Computed values

transition-state theory on rev-vdW-DF2//r2SCAN+rVV10 (no better than guessing on published processes) predicts that the initial uptake of bis(2,4-dimethylpentadienyl)ruthenium after the inhibitor (dimethylamino)trimethylsilane (100 Pa; a full layer wherever it stays) on uncovered Ru(0001) vs. NH₂/NH-terminated amorphous Si₃N₄ (4.3 and 4.3 per nm² respectively) (precursor pressure at the surface 10 Pa) (remark: this method missed its lab check on sticking probabilities; first steps on ideal surfaces, not a film's selectivity; one patch of a glass that a learned potential made; the slab has a lower form; this approach missed its lab check on selectivity; uptake on Ru(0001) may be too high) has a lg of the substrate-to-substrate uptake rate ratio, Ru(0001) divided by Si₃N₄, T = 150 °C of -2.6, a lg of the substrate-to-substrate uptake rate ratio, Ru(0001) divided by Si₃N₄, T = 250 °C of -3.6 and a lg of the substrate-to-substrate uptake rate ratio, Ru(0001) divided by Si₃N₄, T = 350 °C of -3.5. rev-vdW-DF2 gives Ru(tmm)(CO)3 adsorbed on Ru(0001) precovered with 3.8 NH per nm² (1.59 nm² cell, tmm: trimethylenemethane) (remark: this method missed its lab check on clean surfaces; an adsorbed state may be short-lived) an E_ads (negative if bound) of -2.88 eV and a change in E_ads with respect to the pristine surface (positive = less strongly bound) of 0.52 eV. r2SCAN gives diffusion of the Al self-interstitial in bulk CsCl-type RuAl (remark: not checked against measurements; the defect's lowest form includes an antisite, and might come apart; a path might leave an antisite behind) an energy barrier for migration of 0.53 eV. r2SCAN+rVV10 predicts that a single Mo adatom on Ta(110) with In in a quarter of its top layer (remark: the added element's arrangement is assumed) has a nearest-neighbor Ta distance at the saddle point of the minimum-barrier hop of 2.40 Å, a zTS − z_top(clean) for the lowest-barrier hop of 1.66 Å, an atoms-in-molecules (AIM) charge at the saddle point of the minimum-barrier hop of -0.09 e and an abs(μ_spin) on the adatom (Hirshfeld, easiest-hop saddle) of 3.05 Bohr magnetons.